Computed values

According to r²SCAN+rVV10, melt-quenched amorphous 48.8Nb2O5·31.5TiO2·8.7Al2O3·11SiO2 (remark: a learned potential made the glass) has a mass density of 4.119 g/cc, a Young's modulus of 85.7 GPa, a mean coordination of the cations of 5.34, an average bond length of 1.923 Å and a formation energy relative to the pure elements of -2.95 eV/atom.
At the r²SCAN+rVV10 level, melt-quenched amorphous 55Ta2O5·45Nb2O5 (remark: a learned potential made the glass) shows a mass density of 5.713 g/cc, a Young's modulus of 71.9 GPa, a mean coordination of the cations of 5.55, an average bond length of 1.954 Å and a formation energy relative to the pure elements of -2.93 eV/atom.
At the r2SCAN meta-GGA level, a-Fe81B10C9 (remark: a learned potential made the glass) shows a mass density of 7.365 g/cc, a mean coordination number (MCN) of 12.1, an average bond length of 2.479 Å and a formation energy relative to the pure elements of 0.121 eV/atom.
At the r2SCAN meta-GGA level, amorphous Fe39Co38P23 (remark: a learned potential made the glass) shows a mass density of 7.504 g/cc, a mean coordination number (MCN) of 12.1, an average bond length of 2.525 Å and a formation energy relative to the pure elements of -0.158 eV/atom.
According to r²SCAN+rVV10, melt-quenched amorphous Ge14Sb36Te50 (remark: a learned potential made the glass) has a mass density of 5.787 g/cc, a Young's modulus of 23.4 GPa, a mean coordination number (MCN) of 2.79, an average bond length of 2.834 Å and a formation energy relative to the pure elements of 0.0356 eV/atom.
At the r²SCAN+rVV10 level, melt-quenched amorphous Ga7Se93 (remark: a learned potential made the glass) shows a mass density of 4.278 g/cc, a Young's modulus of 13.4 GPa, a mean coordination number (MCN) of 2.20, an average bond length of 2.374 Å and a formation energy relative to the pure elements of -0.0189 eV/atom.
According to r2SCAN meta-GGA, a-Co62B13P25 (remark: a learned potential made the glass) has a mass density of 7.317 g/cc, a mean coordination number (MCN) of 10.7, an average bond length of 2.380 Å and a formation energy relative to the pure elements of -0.177 eV/atom.
According to r²SCAN+rVV10, melt-quenched amorphous La0.54Zr0.32Si0.14O0.812N0.612 (remark: a learned potential made the glass) has a mass density of 5.661 g/cc, a Young's modulus of 92.8 GPa, a mean coordination of the cations of 5.78, an average bond length of 2.325 Å and a formation energy relative to the pure elements of -2.69 eV/atom.
At the r²SCAN+rVV10 level, melt-quenched amorphous As28Sb10Te38Se24 (remark: a learned potential made the glass) shows a mass density of 5.262 g/cc, a Young's modulus of 19.1 GPa, a mean coordination number (MCN) of 2.46, an average bond length of 2.635 Å and a formation energy relative to the pure elements of 0.0247 eV/atom.
According to r²SCAN+rVV10, melt-quenched amorphous 17WO3·6.4Nb2O5·76.6TeO2 (remark: a learned potential made the glass) has a mass density of 5.668 g/cc, a Young's modulus of 46.2 GPa, a mean coordination of the cations of 4.46, an average bond length of 1.946 Å and a formation energy relative to the pure elements of -1.55 eV/atom.
At the r2SCAN meta-GGA level, a-Ni81Zr19 (remark: a learned potential made the glass) shows a mass density of 8.580 g/cc, a mean coordination number (MCN) of 12.1, an average bond length of 2.591 Å and a formation energy relative to the pure elements of -0.207 eV/atom.
At the r²SCAN+rVV10 level, melt-quenched amorphous Si0.59Sr0.24La0.17O0.945N0.487 (remark: a learned potential made the glass) shows a mass density of 3.948 g/cc, a Young's modulus of 88.8 GPa, a mean coordination of the cations of 5.14, an average bond length of 2.178 Å and a formation energy relative to the pure elements of -2.56 eV/atom.
According to r²SCAN+rVV10, amorphous Hf27Zr27La22Te24 oxide (remark: a learned potential made the glass) has a mass density of 6.437 g/cc, a Young's modulus of 82.4 GPa, a mean coordination of the cations of 5.86, an average bond length of 2.188 Å and a formation energy relative to the pure elements of -3.08 eV/atom.
At the r²SCAN+rVV10 level, amorphous Sn58In24Mg18 oxide (remark: a learned potential made the glass) shows a mass density of 6.267 g/cc, a Young's modulus of 127 GPa, a mean coordination of the cations of 5.75, an average bond length of 2.089 Å and a formation energy relative to the pure elements of -1.93 eV/atom.
At the r²SCAN+rVV10 level, melt-quenched amorphous 31.6SiO2·29.4SrO·13Al2O3·26ZrO2 (remark: a learned potential made the glass) shows a mass density of 3.795 g/cc, a Young's modulus of 81.5 GPa, a mean coordination of the cations of 5.35, an average bond length of 2.128 Å and a formation energy relative to the pure elements of -3.31 eV/atom.
At the r²SCAN+rVV10 level, amorphous Zn74In26 oxide (remark: a learned potential made the glass) shows a mass density of 6.003 g/cc, a Young's modulus of 93.8 GPa, a mean coordination of the cations of 4.48, an average bond length of 2.038 Å and a formation energy relative to the pure elements of -1.59 eV/atom.
According to r²SCAN+rVV10, melt-quenched amorphous 63.9Al2O3·36.1MgO (remark: a learned potential made the glass) has a mass density of 3.069 g/cc, a Young's modulus of 145 GPa, a mean coordination of the cations of 4.53, an average bond length of 1.853 Å and a formation energy relative to the pure elements of -3.18 eV/atom.
At the r²SCAN+rVV10 level, melt-quenched amorphous Ge30Se29S41 (remark: a learned potential made the glass) shows a mass density of 3.244 g/cc, a Young's modulus of 13.5 GPa, a mean coordination number (MCN) of 2.60, an average bond length of 2.287 Å and a formation energy relative to the pure elements of -0.226 eV/atom.
According to r²SCAN+rVV10, amorphous Hf80Y11Ti9 oxide (remark: a learned potential made the glass) has a mass density of 8.554 g/cc, a Young's modulus of 126 GPa, a mean coordination of the cations of 6.34, an average bond length of 2.114 Å and a formation energy relative to the pure elements of -3.70 eV/atom.
According to r²SCAN+rVV10, melt-quenched amorphous 63.8SiO2·22.7B2O3·13.5MgO (remark: a learned potential made the glass) has a mass density of 2.116 g/cc, a Young's modulus of 47.8 GPa, a mean coordination of the cations of 3.70, an average bond length of 1.598 Å and a formation energy relative to the pure elements of -2.80 eV/atom.
According to r²SCAN+rVV10, melt-quenched amorphous Ge22Sb23Te55 (remark: a learned potential made the glass) has a mass density of 5.722 g/cc, a Young's modulus of 23.7 GPa, a mean coordination number (MCN) of 2.82, an average bond length of 2.812 Å and a formation energy relative to the pure elements of 0.0325 eV/atom.
At the r²SCAN+rVV10 level, melt-quenched amorphous 64.7ZrO2·19.7HfO2·9.8La2O3·5.8Y2O3 (remark: a learned potential made the glass) shows a mass density of 6.321 g/cc, a Young's modulus of 124 GPa, a mean coordination of the cations of 6.62, an average bond length of 2.217 Å and a formation energy relative to the pure elements of -3.73 eV/atom.
According to r²SCAN+rVV10, melt-quenched amorphous Hf0.75Zr0.19Al0.06O1.133N0.558 (remark: a learned potential made the glass) has a mass density of 8.863 g/cc, a Young's modulus of 171 GPa, a mean coordination of the cations of 6.08, an average bond length of 2.126 Å and a formation energy relative to the pure elements of -2.99 eV/atom.
At the r2SCAN meta-GGA level, a-Fe59Al18Si5B18 (remark: a learned potential made the glass) shows a mass density of 6.178 g/cc, a mean coordination number (MCN) of 11.9, an average bond length of 2.492 Å and a formation energy relative to the pure elements of -0.0674 eV/atom.